monoclinic Au2CuInSn4 in P2/m, no. 10, under uniaxial strain of +2.25% in the [100] direction | MACE-MPA-0 (machine-learned potential) | strain-induced change in total energy 1.903 meV atom⁻¹ | uniaxial stress (tension positive) 1.069 GPa
monoclinic CoNiPt6Si8 in Cm, no. 8, +2% (001) biaxial strain | SevenNet-l3i5 (machine-learned potential) | strain-induced change in total energy 7.012 meV atom⁻¹ | ⟨σ∥⟩ (tension positive) 3.817 GPa
alpha-lithium iodate, -1% (0001) biaxial strain | DFT-PBE | strain-induced change in total energy 1.114 meV atom⁻¹ | ⟨σ∥⟩ (tension positive) -1.049 GPa
rhombohedral AlBN2 in R3m, no. 160, +1% (0001) biaxial strain | SevenNet-l3i5 (machine-learned potential) | strain-induced change in total energy 2.807 meV atom⁻¹ | ⟨σ∥⟩ (tension positive) 5.277 GPa
HfZrNi6 in P-6m2, +3% uniaxial strain along [11-20] | PET-OMat-S (machine-learned potential) | strain-induced change in total energy 6.565 meV atom⁻¹ | uniaxial stress (tension positive) 5.103 GPa
cubic barium zirconium oxide, under uniaxial strain of -0.8% in the [110] direction | vdW-DF-cx | strain-induced change in total energy 0.693 meV atom⁻¹ | uniaxial stress (tension positive) -1.876 GPa
cubic GeN8Sn5 in F-43m, no. 216, +3% [001] uniaxial strain, lateral dimensions fixed | DFT-r2SCAN | strain-induced change in total energy 9.766 meV atom⁻¹ | uniaxial stress (tension positive) 8.440 GPa
orthorhombic Si2TaTi in Cmmm, no. 65, -0.8% (010) biaxial strain | PET-OMAD-S (machine-learned potential) | strain-induced change in total energy 2.178 meV atom⁻¹ | ⟨σ∥⟩ (tension positive) -2.973 GPa
trigonal CdS2Zn in P3m1, no. 156, +1.5% (0001) biaxial strain | Stillinger-Weber (force field) | strain-induced change in total energy 4.731 meV atom⁻¹ | ⟨σ∥⟩ (tension positive) 2.255 GPa
15R-zinc monosulfide in R3m, no. 160, -2% (0001) biaxial strain | PET-OMAD-S (machine-learned potential) | strain-induced change in total energy 7.832 meV atom⁻¹ | ⟨σ∥⟩ (tension positive) -3.311 GPa
monoclinic Co2O4PdPt in C2/m, no. 12, +1.5% (100) biaxial strain | PET-OMAD-S (machine-learned potential) | strain-induced change in total energy 5.858 meV atom⁻¹ | ⟨σ∥⟩ (tension positive) 6.100 GPa
tetragonal germanium(IV) oxide, under biaxial strain of +3% in the (001) plane, other dimensions fixed | DFT-r2SCAN | strain-induced change in total energy 22.64 meV atom⁻¹ | ⟨σ∥⟩ (tension positive) 12.33 GPa
Ge8Se3Te5 in Cm, -1.5% biaxial strain in the (001) plane | DFT-PBEsol | strain-induced change in total energy 2.488 meV atom⁻¹ | ⟨σ∥⟩ (tension positive) -0.594 GPa
orthorhombic CoIrRuTa in Pmmm, no. 47, under uniaxial strain of -1.6% in the [100] direction | PET-OMat-S (machine-learned potential) | strain-induced change in total energy 2.297 meV atom⁻¹ | uniaxial stress (tension positive) -3.243 GPa
GeSi3 in R3m, +2% biaxial strain in the (0001) plane | DFT-r2SCAN | strain-induced change in total energy 10.95 meV atom⁻¹ | ⟨σ∥⟩ (tension positive) 4.088 GPa
orthorhombic CuHf2Ni in Amm2, no. 38, -1% (001) biaxial strain | SevenNet-0 (machine-learned potential) | strain-induced change in total energy 0.899 meV atom⁻¹ | ⟨σ∥⟩ (tension positive) -0.892 GPa
trigonal Mg2STe in P3m1, no. 156, +2% (11-20) biaxial strain | PBE+D3(BJ) | strain-induced change in total energy 4.451 meV atom⁻¹ | ⟨σ∥⟩ (tension positive) 1.361 GPa
orthorhombic Cd2HgSTe2 in Imm2, no. 44, under uniaxial strain of +1.6% in the [001] direction | WC | strain-induced change in total energy 0.557 meV atom⁻¹ | uniaxial stress (tension positive) 0.374 GPa
tetragonal strontium lanthanum gallate in I4mm, no. 107, -0.75% (110) biaxial strain | vdW-DF-cx | strain-induced change in total energy 1.430 meV atom⁻¹ | ⟨σ∥⟩ (tension positive) -2.277 GPa
rhombohedral Co4GeSi3 in R3, no. 146, +0.75% (0001) biaxial strain | SevenNet-0 (machine-learned potential) | strain-induced change in total energy 1.214 meV atom⁻¹ | ⟨σ∥⟩ (tension positive) 2.294 GPa
Mo3Ru5 in Pmm2, -1.5% biaxial strain in the (001) plane | PET-OMat-S (machine-learned potential) | strain-induced change in total energy 9.463 meV atom⁻¹ | ⟨σ∥⟩ (tension positive) -6.862 GPa
orthorhombic bismuth scandium oxide in Pnma, no. 62, under uniaxial strain of -1.5% in the [100] direction | SevenNet-l3i5 (machine-learned potential) | strain-induced change in total energy 1.599 meV atom⁻¹ | uniaxial stress (tension positive) -2.538 GPa
β-indium(II) selenide, +0.8% (0001) biaxial strain | DFT (LDA) | strain-induced change in total energy 0.936 meV atom⁻¹ | ⟨σ∥⟩ (tension positive) 0.651 GPa
2H delafossite copper indium oxide, -1.6% (11-20) biaxial strain | PET-MAD-S 1.6 (machine-learned potential) | strain-induced change in total energy 5.877 meV atom⁻¹ | ⟨σ∥⟩ (tension positive) -4.364 GPa
monoclinic CdMgTe4Zn2 in Cm, no. 8, under biaxial strain of +1.5% in the (001) plane, other dimensions fixed | DFT-PBEsol | strain-induced change in total energy 3.788 meV atom⁻¹ | ⟨σ∥⟩ (tension positive) 1.392 GPa
2H-SiC in P63mc, -0.75% biaxial strain in the (10-10) plane | PBEsol+D3(BJ) | strain-induced change in total energy 2.408 meV atom⁻¹ | ⟨σ∥⟩ (tension positive) -4.347 GPa
monoclinic Nb2W5 in C2/m, no. 12, -0.5% (010) biaxial strain | MACE-MPA-0 (machine-learned potential) | strain-induced change in total energy 1.256 meV atom⁻¹ | ⟨σ∥⟩ (tension positive) -2.449 GPa
tetragonal Co3Fe13 in P4/mmm, no. 123, +1.5% (001) biaxial strain | EAM (force field) | strain-induced change in total energy 2.948 meV atom⁻¹ | ⟨σ∥⟩ (tension positive) 2.741 GPa
Sc3In2N5 in R-3m, +1.2% biaxial strain in the (0001) plane | PET-OMAD-S (machine-learned potential) | strain-induced change in total energy 4.375 meV atom⁻¹ | ⟨σ∥⟩ (tension positive) 4.885 GPa
TaNbO5 in Pm, +2.4% biaxial strain in the (001) plane | PET-OMAD-S (machine-learned potential) | strain-induced change in total energy 21.23 meV atom⁻¹ | ⟨σ∥⟩ (tension positive) 10.01 GPa
Al2SiO5 in Pnnm, +1.5% uniaxial strain along [001] | rigid-ion Morse (force field) | strain-induced change in total energy 1.924 meV atom⁻¹ | uniaxial stress (tension positive) 3.875 GPa
orthorhombic AsIn6P5 in C222, no. 21, under biaxial strain of +3% in the (001) plane, other dimensions fixed | DFT-PBEsol | strain-induced change in total energy 18.75 meV atom⁻¹ | ⟨σ∥⟩ (tension positive) 3.707 GPa